Compound & Space group & System & Theory & Result & experimental value \\
\hline
Au₂Cu₃ & I4/mmm & - & LAK & electronic density of states near the Fermi level (within about 0.2 eV) 0.271 states/eV per atom & - \\
PdIn₂SnBi & P3m1 & - & SG4 & electronic density of states near the Fermi level (within about 0.2 eV) 0.441 states/eV per atom & - \\
pyrite FeS2 & Pa-3 & at 10 GPa & DFT-r2SCAN & lattice constant a 5.303 Å; ρ 5.344 g cm⁻³; mean nearest-neighbour distance 2.157 Å; smallest first-neighbour distance of sulfur 2.129 Å; maximum distance from S to its first-shell neighbors 2.215 Å; ΔV/V_0 -5.453 % & FeS2 (C2 (pyrite type), Pa-3) at ambient pressure: a = 5.42 Å (diffraction); FeS2 (pyrite, Pa-3) at ambient pressure: density = 4.9 g/cm³ (mean specific gravity of gem material) \\
chalcopyrite ZnSnSb₂ & - & biaxial ε_∥ = +1.2%, (001) plane & AM05 & theoretical E_gap 0.00 eV & unstrained ZnSnSb2 (chalcopyrite, I-42d): band gap = 0.4 eV \\
PbCd₂S₂Se & Cmc2₁ & - & DFT-PBEsol & CBM effective mass 0.65 m_0 & - \\
NiRh₂ & I4/mmm & - & DFT-HSE06 & cell volume per atom 12.6 Å³/atom & - \\
Pd₂Au₃In₃ & P-62m & - & SOGGA11 & electronic density of states near the Fermi level (within about 0.2 eV) 0.250 states/eV per atom & - \\
RbPbIrH₆ & P3m1 & - & DFT (LDA) & cell volume per atom 13.0 Å³/atom & - \\